Simulation summary

InScS3 in No. 36 by r2SCAN+rVV10 -> S rms displacement from equilibrium along a, ⟨u_a²⟩^(1/2), at 298 K 0.101 Å, rms displacement u_rms of S along [010] at T = 298 K 0.115 Å, square root of the c-axis mean-square displacement (MSD) of S at 298 K 0.103 Å
tetragonal WBaO4 by r2SCAN meta-GGA -> square root of the c-axis mean-square displacement (MSD) of Ba at 298 K 0.089 Å, r.m.s. amplitude of thermal vibration of Ba transverse to the c-axis at T = 298 K 0.098 Å, square root of the c-axis mean-square displacement (MSD) of W at 298 K 0.098 Å, r.m.s. amplitude of thermal vibration of W transverse to the c-axis at T = 298 K 0.085 Å, square root of the c-axis mean-square displacement (MSD) of O at 298 K 0.120 Å, r.m.s. amplitude of thermal vibration of O transverse to the c-axis at T = 298 K 0.119 Å
thortveitite-type Sc2Ge2O7 in C2/m, Sc 2p3/2 core level by HSE06 hybrid DFT -> VBM-referenced binding energy (BE) 398.14 eV
WO3 in No. 14 by r2SCAN meta-GGA -> high-frequency relative permittivity 5.22, ε_ion 68.3, refractive index 2.28, refractive index anisotropy (Δn) 0.276, reflectivity below the band gap 0.153, electronic part of the polarisability (α_el) 7.64 Å³ per formula unit; vs experiment: WO3 (phase not stated): electronic permittivity = 5 (298 K, evaporated film), refractive index = 2 (at 2000 nm, probably evaporated film)
Al4IrY2Ge2 in No. 139 by r2SCAN meta-GGA -> electron–phonon coupling constant λ 0.23, Σλ_ν/λ for the three lowest phonon branches (ν = 1–3) 17 %, T_c 0.00 K, superconducting Tc from anisotropic theory 0.00 K, γ (with electron-phonon mass enhancement) 5.6 mJ/(K² mol of formula units), N(E_F) for both spins 0.22 per eV per atom
Pd5Ba in No. 191 by r2SCAN meta-GGA -> mean coefficient of linear thermal expansion at 100 K 9.8 10⁻⁶/K, mean coefficient of linear thermal expansion at 200 K 12.1 10⁻⁶/K, mean coefficient of linear thermal expansion at room temperature 12.6 10⁻⁶/K, mean coefficient of linear thermal expansion at 400 K 12.8 10⁻⁶/K, mean coefficient of linear thermal expansion at 500 K 13.0 10⁻⁶/K, mean coefficient of linear thermal expansion at 700 K 13.1 10⁻⁶/K
UB2O6 in No. 15 by r2SCAN+rVV10 -> first moment of the normalized uranium partial phonon density of states 146 cm-1, first moment of the normalized boron partial phonon density of states 910 cm-1, first moment of the normalized oxygen partial phonon density of states 502 cm-1
CaNbO4 in P-1, holes by r2SCAN with spin–orbit coupling (remark: The holes are so heavy that they may hop rather than move in bands, which the calculation assumes) -> Seebeck coefficient at 900 K and a carrier concentration of 1e+18 cm⁻³ 800 μV K⁻¹, Seebeck coefficient at 900 K and a carrier concentration of 1e+19 cm⁻³ 602 μV K⁻¹, Seebeck coefficient at 900 K and a carrier concentration of 1e+20 cm⁻³ 403 μV K⁻¹, Seebeck coefficient at 900 K and a carrier concentration of 1e+21 cm⁻³ 198 μV K⁻¹